Simulation summary

formula	case	method	remark	result
phosphosilicate glass with one P to eight Si (modelled as Si32P4O74)	one H2O molecule, at one cell's bottleneck, in a ring of 8 Si and 8 O atoms, centred 1.46 Å from the nearest atom of the undisturbed glass, closest contact H to O 1.56 Å	r²SCAN on r²SCAN+rVV10 geometries	not checked against measurements; the glass is a bond-switching model; a lower path may be missing	Ea for permeation (highest transition state on the easiest route through the glass vs. the free gas) 0.36 eV; energy barrier for diffusion along the easiest path through the glass (highest point minus lowest-energy site) 0.79 eV
low-density amorphous SiO2	one H2 molecule, at the bottleneck of one simulation cell, within a ring of 10 Si and 10 O, centered 2.84 Å from the nearest atom of the unperturbed glass, shortest contact H···O 2.56 Å	PBE0-D3(BJ) on r²SCAN+rVV10 geometries	not checked against measurements; the glass is a bond-switching model; the top is approximate, as no saddle converged	Ea for permeation (highest transition state on the easiest route through the glass vs. the free gas) -0.09 eV; energy barrier for diffusion along the easiest path through the glass (highest point minus lowest-energy site) 0.02 eV
Si27C18O45H54 supercell representing low-k OSG (SiCOH) with 2 terminal methyls per 3 Si	one CH4 molecule, one amorphous cell, at the diffusion path's bottleneck, nearest atom 2.17 Å from its center in the gas-free matrix, minimum penetrant–matrix distance H–H 2.23 Å	PBE0-D3(BJ) on r²SCAN+rVV10 geometries	not checked against measurements; the glass is a bond-switching model	Ea for permeation (highest transition state on the easiest route through the glass vs. the free gas) 0.14 eV; energy barrier for diffusion along the easiest path through the glass (highest point minus lowest-energy site) 0.41 eV
AlN in the amorphous state	one H2 molecule, at the bottleneck of one simulation cell, within a ring of 3 Al and 3 N, centered 1.63 Å from the nearest atom of the unperturbed glass, shortest contact H···N 1.67 Å	r²SCAN on r²SCAN+rVV10 geometries	not checked against measurements; a learned potential made the glass; for the intact gas, which may also react with the glass	Ea for permeation (highest transition state on the easiest route through the glass vs. the free gas) 5.00 eV; energy barrier for diffusion along the easiest path through the glass (highest point minus lowest-energy site) 4.30 eV
hydrogenated amorphous silicon carbide (SiC:H) with 42% H (modelled as Si40C44H60)	one H2 molecule, at one cell's bottleneck, in a ring of 11 Si and 11 C atoms, centred 1.59 Å from the nearest atom of the undisturbed glass, closest contact H to H 1.66 Å	r²SCAN on r²SCAN+rVV10 geometries	not checked against measurements; the glass is a bond-switching model	Ea for permeation (highest transition state on the easiest route through the glass vs. the free gas) 0.85 eV; energy barrier for diffusion along the easiest path through the glass (highest point minus lowest-energy site) 0.85 eV
ZrO2 in the amorphous state	one Ar atom, at the migration bottleneck of one glass model, centred 2.23 Å from the nearest atom before gas insertion, tightest contact 2.59 Å from guest Ar to host O	r²SCAN on r²SCAN+rVV10 geometries	not checked against measurements; a learned potential made the glass; bonds of the glass change; what the saddle joins is unconfirmed; the barrier is only a lower bound for its path	Ea for permeation (highest transition state on the easiest route through the glass vs. the free gas) 5.51 eV; energy barrier for diffusion along the easiest path through the glass (highest point minus lowest-energy site) 4.02 eV
organosilicate glass (SiCOH) with 25% of the bridging O atoms replaced by CH2 (Si32C16O48H32 supercell)	one He atom	r²SCAN+rVV10	not checked against measurements; the glass is a bond-switching model	activation energy for permeation, from the gas phase to the top of the easiest path through the glass (median of 5 cells) 0.19 eV; ZPVE-corrected permeation energy barrier (top of the easiest percolation path through the glass, free gas taken as zero, median over 5 cells) 0.23 eV; median diffusion activation energy ED (5 cells, maximum along the most favourable pathway through the glass, measured from the most stable site) 0.23 eV; activation energy for diffusion with ZPE correction (peak of the most favourable route through the glass, measured from the lowest-energy site, median across 5 cells) 0.24 eV
a-SiO2 with OH:Si = 1:6 (Si36O75H6 cell)	one NH3 molecule, at the bottleneck of one simulation cell, within a ring of 10 Si and 10 O, centered 2.21 Å from the nearest atom of the unperturbed glass, shortest contact H···O 2.02 Å	r²SCAN on r²SCAN+rVV10 geometries	not checked against measurements; the glass is a bond-switching model; a lower path may be missing	Ea for permeation (highest transition state on the easiest route through the glass vs. the free gas) 0.58 eV; energy barrier for diffusion along the easiest path through the glass (highest point minus lowest-energy site) 1.28 eV
hydrogenated a-Si containing 10 atomic percent hydrogen (represented by H12Si108)	one triplet O2 molecule, at the migration bottleneck of one glass model, centred 1.32 Å from the nearest atom before gas insertion, tightest contact 2.11 Å from guest O to host H	r²SCAN on r²SCAN+rVV10 geometries	not checked against measurements; a learned potential made the glass; the search can miss sites where the gas takes an electron or reacts; for the intact gas, which may also react with the glass; the gas reacts beyond the saddle; another electronic state may be lower	Ea for permeation (highest transition state on the easiest route through the glass vs. the free gas) 1.44 eV; energy barrier for diffusion along the easiest path through the glass (highest point minus lowest-energy site) 1.26 eV
borophosphosilicate glass (BPSG) with 3 B and 2 P atoms per 14 Si atoms (Si28B6P4O75 cell)	one Cl2 molecule, in the ring of 8 Si, 1 P and 9 O forming one cell's limiting constriction, whose centre lies 2.29 Å from the nearest atom of the undistorted network, shortest contact 2.68 Å for Cl···O	r²SCAN on r²SCAN+rVV10 geometries	not checked against measurements; the glass is a bond-switching model; bonds of the glass change; a lower path may be missing	Ea for permeation (highest transition state on the easiest route through the glass vs. the free gas) 2.46 eV; energy barrier for diffusion along the easiest path through the glass (highest point minus lowest-energy site) 2.65 eV
TiO2 in the amorphous state	one Ne atom, at the bottleneck of one simulation cell, within a ring of 5 Ti and 5 O, centered 1.64 Å from the nearest atom of the unperturbed glass, shortest contact Ne···O 2.23 Å	r²SCAN+rVV10	not checked against measurements; a learned potential made the glass	Ea for permeation (highest transition state on the easiest route through the glass vs. the free gas) 1.55 eV; energy barrier for diffusion along the easiest path through the glass (highest point minus lowest-energy site) 1.60 eV; ZPE-corrected minus uncorrected permeation barrier 0.04 eV
TiSi2O6 in the amorphous state	one H2 molecule, in the ring of 1 Ti, 7 Si and 8 O forming one cell's limiting constriction, whose centre lies 1.78 Å from the nearest atom of the undistorted network, shortest contact 2.24 Å for H···O	PBE0-D3(BJ) on r²SCAN+rVV10 geometries	not checked against measurements; a learned potential made the glass	Ea for permeation (highest transition state on the easiest route through the glass vs. the free gas) 0.32 eV; energy barrier for diffusion along the easiest path through the glass (highest point minus lowest-energy site) 0.49 eV